First-principles data

Compound & System & Method & Remark & Result \\
\hline
substitutional Si on the C site near the Al2O3/4H-SiC(0001) interface & 3.2 Å from interface 2 toward the 4H-SiC bulk, C face (000-1) of 4H-SiC in contact with Al2O3, Si-coordinated site, CN = 4 & r²SCAN & one site in one model; a metastable level in HSE06; the same calculation in HSE06 missed its lab check & transition level above valence band of 4H-SiC (0/-1) 2.35 eV; transition level above valence band of 4H-SiC (-1/-2) 1.56 eV \\
Si vacancy near the nitrided SiO2/4H-SiC interfaces on both polar faces & 0.6 Å into the 4H-SiC from interface 1, the Si face, (0001), of 4H-SiC against nitrided SiO2, at a site bonded to 3 C + 1 N & HSE & one site in one model; this method missed its lab check & transition level above valence band of 4H-SiC (-2/-3) 2.97 eV; transition level below conduction band of 4H-SiC (-2/-3) 0.16 eV; transition level above valence band of amorphous SiO2 (-2/-3) 5.53 eV; transition level below conduction band of amorphous SiO2 (-2/-3) 1.94 eV \\